According to PBEsol, m-phase ZrO2 (P21/c) with a cerium content of 6.25% of all cations (σ = 0, single SQS configuration, Zr30Ce2O64) has an average clamped static dielectric constant of 21.5, a smallest principal value of ε_r^S (static) of 17.9, an intermediate principal static dielectric constant (strain-clamped) of 22.2 and a largest principal static ε_r at constant strain of 24.3.
At the LDA level, polar orthorhombic (Pca21) Hf0.5Zr0.5O2 ((111) film at -3% biaxial strain, one quasi-random Hf16Zr16O64 cell) (remark: not checked against measurements) shows an average clamped static dielectric constant of 21.6, a clamped out-of-plane dielectric constant of the film (static) of 23.1, a one third of the trace of the optical dielectric tensor of 5.35, a long-axis (a) static dielectric constant, strain-clamped of 18.7, an ε_22^S (static) of 23.0 and a static dielectric constant parallel to the polarization axis c at constant strain of 23.1.
At the r²SCAN level, ZrO2 in the tetragonal P42/nmc phase with 6.25% scandium and 6.25% niobium substitution on the cation sublattice (σ = 0, single SQS configuration, Zr28Sc2Nb2O64) (remark: the same calculation in r2SCAN+rVV10 missed its lab check) shows an average clamped static dielectric constant of 59.7, a smallest principal value of ε_r^S (static) of 18.5, an intermediate principal static dielectric constant (strain-clamped) of 79.1 and a largest principal static ε_r at constant strain of 81.4.
According to r2SCAN+rVV10 with PBEsol's Born charges and ε∞, anatase TiO2 with beryllium replacing 1 of the titanium atoms and 1 beryllium interstitial in every 16 formula units (lowest-energy arrangement identified, zero stress, space group P1, ideal anatase setting with a ≤ b, monodomain, clamped (constant-strain) response at 0 K) (remark: this method missed its lab check; the cell is polar, so this may be a frozen ferroelectric's response) has a mean static dielectric constant ε_0 of 38.8, an ε_s along a of 38.8, a static κ along the b axis of 53.8 and a zero-frequency relative permittivity for E ∥ c of 23.7.
According to PBEsol, a (110)-oriented TiO2/SiO2 superlattice in the rutile structure (1 and 3 cation planes in turn, stress-free, space group Pmm2, the ideal rutile cell's axes a ≤ b, single domain at 0 K and fixed strain) (remark: the same calculation in r2SCAN+rVV10 missed its lab check; its symmetry isn't settled; undoped rutile TiO2 comes out much too soft) has a mean static dielectric constant ε_0 of 18.7, an out-of-plane static dielectric constant of 17.2, an ε_s along a of 18.7, a static κ along the b axis of 18.7 and a zero-frequency relative permittivity for E ∥ c of 18.6.
According to r2SCAN+rVV10, Mg-doped monoclinic Hf0.5Zr0.5O2 (P21/c) with Mg on 3.12% of cation sites and charge-compensating vacancies on 1.56% of O sites (lattice-matched to the polar phase's (111) plane under -2% biaxial strain, own minimum-energy orientation, cation disorder from a single Zr16Hf15MgO63 SQS) (remark: not checked against measurements; the monoclinic phase is strongly distorted) has an average clamped static dielectric constant of 22.5, a static out-of-plane κ at fixed strain, long axis ≈55° and twofold axis ≈55° from the film normal, normal within its acute angle of 21.3, a one third of the trace of the optical dielectric tensor of 4.67, a smallest principal value of ε_r^S (static) of 16.4, an intermediate principal static dielectric constant (strain-clamped) of 21.2 and a largest principal static ε_r at constant strain of 29.8.
At the r2SCAN+rVV10 level, monoclinic Hf0.5Zr0.5O2, space group P21/c, with La on 12.5% and Nb on 12.5% of cation sites (σ = 0, single SQS configuration, Hf12Zr12La4Nb4O64) (remark: the monoclinic phase is strongly distorted) shows an average clamped static dielectric constant of 23.4, a smallest principal value of ε_r^S (static) of 18.0, an intermediate principal static dielectric constant (strain-clamped) of 23.2 and a largest principal static ε_r at constant strain of 29.0.
At the r²SCAN level, orthorhombic Pca2_1 HfO2:Y (6.25% of cation sites) with compensating vacancies on 1.56% and additional uncompensated vacancies on 3.12% of the O sites (σ = 0, single SQS configuration, Hf30Y2O61) (remark: not checked against measurements; an electronic state is unsure) shows an average clamped static dielectric constant of 21.6, a one third of the trace of the optical dielectric tensor of 5.04, a long-axis (a) static dielectric constant, strain-clamped of 19.4, an ε_22^S (static) of 23.0 and a static dielectric constant parallel to the polarization axis c at constant strain of 22.5.
According to r2SCAN+rVV10 with PBEsol's Born charges and ε∞, NaCl-type MgO with 2 Be substituted for Mg per 16 formula units (one quasi-random cell, (001) film at +2% biaxial strain, space group P1, pseudocubic axes a ≤ b, single domain at 0 K and fixed strain) (remark: this method missed its lab check; r2SCAN+rVV10 misses the rise in permittivity seen in real (Be,Mg)O films) has a mean static dielectric constant ε_0 of 10.5, a static out-of-plane permittivity of 8.32, an ε_s along a of 11.2, a static κ along the b axis of 12.0 and a zero-frequency relative permittivity for E ∥ c of 8.33.
According to r2SCAN+rVV10 with PBEsol's Born charges and ε∞, aluminum- and antimony-doped TiO2 anatase (1 Al and 1 Sb in place of titanium in 8 formula units) (stress-free P-42m cell, most stable atomic arrangement found, axes from the ideal anatase lattice (a ≤ b), evaluated for a single domain at 0 K with strain clamped) (remark: this method missed its lab check) has a mean static dielectric constant ε_0 of 31.0, an ε_s along a of 37.4, a static κ along the b axis of 37.4 and a zero-frequency relative permittivity for E ∥ c of 18.2.
At the LDA level, the 8-formula-unit BaTiO3 perovskite supercell with 1 Ga substituted for Ti and 1 F for O (lowest-energy configuration found, relaxed at zero stress, space group Cm, pseudocubic axes a ≤ b ≤ c, single domain, clamped, 0 K) (remark: the same calculation in r2SCAN+rVV10 missed its lab check; a very soft mode makes the permittivity uncertain along one axis; functionals disagree over twofold along one direction; the cell is polar, so this may be a frozen ferroelectric's response) shows a mean static dielectric constant ε_0 of 302, an ε_s along a of 435, a static κ along the b axis of 435 and a zero-frequency relative permittivity for E ∥ c of 36.0.
According to PBEsol, polar orthorhombic ZrO2 with Ge substituting for 6.25% of the cations ((001) film, ε_xx = ε_yy = -1%, single SQS cell (Zr30Ge2O64)) (remark: not checked against measurements) has an average clamped static dielectric constant of 26.5, a clamped out-of-plane dielectric constant of the film (static) of 30.4, a one third of the trace of the optical dielectric tensor of 5.47, a long-axis (a) static dielectric constant, strain-clamped of 21.0, an ε_22^S (static) of 28.0 and a static dielectric constant parallel to the polarization axis c at constant strain of 30.4.
According to HSE06, Sm-doped monoclinic HfO2 (P21/c) with Sm on 6.25% of cation sites and charge-compensating vacancies on 1.56% of O sites (σ = 0, single SQS configuration, Hf30Sm2O63) has an average clamped static dielectric constant of 17.0, a smallest principal value of ε_r^S (static) of 14.7, an intermediate principal static dielectric constant (strain-clamped) of 17.4 and a largest principal static ε_r at constant strain of 19.0.
According to PBEsol, a (101) superlattice of rutile TiO2 and SnO2 (1 and 1 cation planes in turn, stress-free, space group Pc, the ideal rutile cell's axes, single domain at 0 K and fixed strain) (remark: the same calculation in r2SCAN+rVV10 missed its lab check; the cell is polar, so this may be a frozen ferroelectric's response; undoped rutile TiO2 comes out much too soft) has a mean static dielectric constant ε_0 of 36.2, an out-of-plane static dielectric constant of 24.2, an ε_s along a of 35.0, a static κ along the b axis of 46.6 and a zero-frequency relative permittivity for E ∥ c of 27.1.
According to PBEsol, tetragonal (P42/nmc) Hf0.5Zr0.5O2 with N on 6.25% of the anion sites and compensating vacancies on 3.12% of the O sites (stress-free, one quasi-random Hf16Zr16O58N4 cell) (remark: the same calculation in r2SCAN+rVV10 missed its lab check; the tetragonal cell is distorted, and is tetragonal only on average; the cell is held, and may deform if free) has an average clamped static dielectric constant of 39.4, a smallest principal value of ε_r^S (static) of 24.2, an intermediate principal static dielectric constant (strain-clamped) of 46.3 and a largest principal static ε_r at constant strain of 47.6.
At the r2SCAN+rVV10 with PBEsol's Born charges and ε∞ level, a perovskite SrTiO3 supercell of 8 formula units with 1 Ti replaced by In and another 1 by Ta (stress-free P1 cell, most stable ordering found, pseudocubic frame with a ≤ b ≤ c, single-domain state at 0 K, strain held fixed) (remark: this method missed its lab check; a very soft mode makes the permittivity uncertain along one axis; functionals give different space groups; the cell is polar, so this may be a frozen ferroelectric's response; omits the quantum motion that keeps real SrTiO3 non-polar) shows a mean static dielectric constant ε_0 of 173, an ε_s along a of 253, a static κ along the b axis of 207 and a zero-frequency relative permittivity for E ∥ c of 60.2.
According to PBEsol, Pca2₁ HfO2:N (9.38% anion-site substitution, 4.69% of O sites vacant for charge compensation) (Hf32O55N6 periodic cell, no epitaxial constraint, relaxed lattice) has an average clamped static dielectric constant of 24.8, a long-axis (a) static dielectric constant, strain-clamped of 21.6, an ε_22^S (static) of 24.4 and a static dielectric constant parallel to the polarization axis c at constant strain of 28.4.
According to HSE06, polar orthorhombic (Pca21) Hf0.5Zr0.5O2 with Tb on 12.5% of the cation sites and compensating vacancies on 3.12% of the O sites (σ = 0, single SQS configuration, Hf14Zr14Tb4O62) has an average clamped static dielectric constant of 24.1, a long-axis (a) static dielectric constant, strain-clamped of 20.3, an ε_22^S (static) of 24.1 and a static dielectric constant parallel to the polarization axis c at constant strain of 28.0.
At the LDA level, TiO2 with a rutile-type crystal structure ((101) film strained 50% of the way to the lattice of MoO2, space group P1, the ideal rutile cell's axes, single domain at 0 K and fixed strain) (remark: the same calculation in r2SCAN+rVV10 missed its lab check; its symmetry isn't settled; undoped rutile TiO2 comes out much too soft) shows a mean static dielectric constant ε_0 of 384, a static out-of-plane permittivity of 354, an ε_s along a of 234, a static κ along the b axis of 284 and a zero-frequency relative permittivity for E ∥ c of 630.
According to PBEsol, tetragonal (P42/nmc) Hf0.5Zr0.5O2 with Sb on 12.5% of the cation sites and compensating vacancies on 3.12% of the O sites (stress-free, one quasi-random Hf14Zr14Sb4O62 cell) (remark: the same calculation in r2SCAN+rVV10 missed its lab check; the tetragonal cell is distorted, and is tetragonal only on average) has an average clamped static dielectric constant of 34.8, a smallest principal value of ε_r^S (static) of 25.4, an intermediate principal static dielectric constant (strain-clamped) of 35.8 and a largest principal static ε_r at constant strain of 43.2.
At the r2SCAN+rVV10 with PBEsol's Born charges and ε∞ level, the perovskite phase of LaScO3 ((001) film, +2% epitaxial strain, P21/m phase, pseudocubic a ≤ b, monodomain, at constant strain and T = 0 K) (remark: not checked against measurements) shows a mean static dielectric constant ε_0 of 33.6, a static out-of-plane permittivity of 28.4, an ε_s along a of 36.2, a static κ along the b axis of 36.3 and a zero-frequency relative permittivity for E ∥ c of 28.3.
According to PBEsol, perovskite SrTiO3 with 2 Y for Sr and 1 Sr vacancy in 4 formula units (lowest arrangement found, stress-free, space group Pm, pseudocubic axes a ≤ b ≤ c, single domain at 0 K and fixed strain) (remark: the same calculation in r2SCAN+rVV10 missed its lab check; the cell is polar, so this may be a frozen ferroelectric's response; omits the quantum motion that keeps real SrTiO3 non-polar) has a mean static dielectric constant ε_0 of 58.2, an ε_s along a of 55.3, a static κ along the b axis of 32.6 and a zero-frequency relative permittivity for E ∥ c of 86.7.
At the LDA level, HfO2:Zr in the polar orthorhombic phase at 50% cation substitution, the dopants filling adjacent (010) cation planes in turn (Hf16Zr16O64 periodic cell, no epitaxial constraint, relaxed lattice) shows an average clamped static dielectric constant of 22.8, a long-axis (a) static dielectric constant, strain-clamped of 20.1, an ε_22^S (static) of 25.1 and a static dielectric constant parallel to the polarization axis c at constant strain of 23.2.
At the HSE06 level, Ti-doped tetragonal HfO2 (P42/nmc) with 9.38% of the cation sites substituted (σ = 0, single SQS configuration, Hf29Ti3O64) (remark: the same calculation in r2SCAN+rVV10 missed its lab check; the tetragonal cell is distorted, and is tetragonal only on average; the cell is held, and may deform if free; linear only in small fields) shows an average clamped static dielectric constant of 46.1, a smallest principal value of ε_r^S (static) of 18.0, an intermediate principal static dielectric constant (strain-clamped) of 48.2 and a largest principal static ε_r at constant strain of 72.0.
According to LDA, t-HfO2 (space group P42/nmc) with uncompensated vacancies on 4.69% of the O sublattice (Hf32O61 periodic cell, no epitaxial constraint, relaxed lattice) (remark: the same calculation in r2SCAN+rVV10 missed its lab check; the cell is held, and may deform if free) has an average clamped static dielectric constant of 56.0, a smallest principal value of ε_r^S (static) of 19.0, an intermediate principal static dielectric constant (strain-clamped) of 67.9 and a largest principal static ε_r at constant strain of 81.0.
At the LDA level, tetragonal (P42/nmc) ZrO2 with Sr on 3.12% of the cation sites and compensating vacancies on 1.56% of the O sites (clamped to the polar phase's (111) plane at -3% biaxial strain, in its own lowest orientation, one quasi-random Zr31SrO63 cell) (remark: the same calculation in r2SCAN+rVV10 missed its lab check; the tetragonal cell is distorted, and is tetragonal only on average; linear only in small fields) shows an average clamped static dielectric constant of 41.8, a static κ normal to the film at fixed strain, fourfold axis about 55° off the film normal of 58.2, a smallest principal value of ε_r^S (static) of 19.0, an intermediate principal static dielectric constant (strain-clamped) of 30.5 and a largest principal static ε_r at constant strain of 75.8.
According to r2SCAN+rVV10 with PBEsol's Born charges and ε∞, Al-doped rutile TiO2 with 2 Al replacing Ti and 1 O vacancy per 8 formula units (most stable candidate in the search, -1% biaxially strained (001) layer with Cm symmetry, rutile prototype axes with b ≥ a, monodomain at 0 K with no strain relaxation) (remark: this method missed its lab check; undoped rutile TiO2 comes out much too soft) has a mean static dielectric constant ε_0 of 42.1, a static out-of-plane permittivity of 64.6, an ε_s along a of 30.9, a static κ along the b axis of 30.9 and a zero-frequency relative permittivity for E ∥ c of 64.7.
At the HSE06 level, HfO2 in the tetragonal P42/nmc phase with 3.12% lanthanum and 3.12% tantalum substitution on the cation sublattice (σ = 0, single SQS configuration, Hf30LaTaO64) (remark: the same calculation in r2SCAN+rVV10 missed its lab check; the tetragonal cell is distorted, and is tetragonal only on average; functionals disagree widely) shows an average clamped static dielectric constant of 48.5, a smallest principal value of ε_r^S (static) of 18.7, an intermediate principal static dielectric constant (strain-clamped) of 54.6 and a largest principal static ε_r at constant strain of 72.2.
According to r2SCAN+rVV10, Ti-doped tetragonal Hf0.5Zr0.5O2 (P42/nmc) with 12.5% of the cation sites substituted (lattice-matched to the polar phase's (001) plane under +2% biaxial strain, own minimum-energy orientation, cation disorder from a single Hf14Zr14Ti4O64 SQS) (remark: this method missed its lab check; the tetragonal cell is distorted, and is tetragonal only on average) has an average clamped static dielectric constant of 36.6, a static κ normal to the film at fixed strain, in-plane fourfold axis of 42.2, a smallest principal value of ε_r^S (static) of 19.0, an intermediate principal static dielectric constant (strain-clamped) of 41.5 and a largest principal static ε_r at constant strain of 49.3.
According to LDA, rutile TiO2 with 1 Be for Ti and 2 F for O in 8 formula units (lowest arrangement found, stress-free, space group Cm, the ideal rutile cell's axes a ≤ b, single domain at 0 K and fixed strain) (remark: the same calculation in r2SCAN+rVV10 missed its lab check; the cell is polar, so this may be a frozen ferroelectric's response; undoped rutile TiO2 comes out much too soft) has a mean static dielectric constant ε_0 of 77.3, an ε_s along a of 79.9, a static κ along the b axis of 67.8 and a zero-frequency relative permittivity for E ∥ c of 84.3.
According to r2SCAN+rVV10, ZrO2 in the tetragonal P42/nmc phase with 3.12% yttrium and 3.12% tantalum substitution on the cation sublattice (σ = 0, single SQS configuration, Zr30YTaO64) (remark: this method missed its lab check; functionals disagree widely) has an average clamped static dielectric constant of 56.3, a smallest principal value of ε_r^S (static) of 19.3, an intermediate principal static dielectric constant (strain-clamped) of 70.9 and a largest principal static ε_r at constant strain of 78.6.
According to r2SCAN+rVV10, monoclinic (P21/c) HfO2 (clamped to the polar phase's (111) plane at 0% biaxial strain, in its own lowest orientation) (remark: not checked against measurements; the monoclinic phase is strongly distorted) has an average clamped static dielectric constant of 24.3, a static out-of-plane κ at fixed strain, long axis ≈55° and twofold axis ≈55° from the film normal, normal within its acute angle of 20.1, a one third of the trace of the optical dielectric tensor of 4.55, a smallest principal value of ε_r^S (static) of 15.0, an intermediate principal static dielectric constant (strain-clamped) of 22.2 and a largest principal static ε_r at constant strain of 35.6.